Computed values

Formula & Space group & Case & Method & Formation energy [eV per atom] \\
\hline
CeZr2O6 & Pca2_1 & - & PBEsol & -3.47 \\
NbP2 & C2/m & - & r2SCAN+rVV10 & -0.79 \\
ScZrTe4Br & Pmm2 & - & r2SCAN+rVV10 & -1.12 \\
P2O3S2 & Ccc2 & - & r2SCAN+rVV10 & -1.34 \\
Ta2BSe2 & R-3m & - & r2SCAN+D4 & -0.79 \\
PdO2 & P4_2/mnm & spin-unpolarized & r2SCAN+rVV10 & -0.45 \\
SrIr2 & Fd-3m & - & r2SCAN & -0.33 \\
RhSn & P-62m & - & r2SCAN & -0.49 \\
MgAl4Sb5 & I-4 & - & r2SCAN+rVV10 & -0.19 \\
Y3Cu2Si4 & P-62m & - & r2SCAN & -0.79 \\
AgHg2SbI2 & I-42d & - & r2SCAN & -0.22 \\
InTaO3 & R-3 & - & r2SCAN+rVV10 & -2.44 \\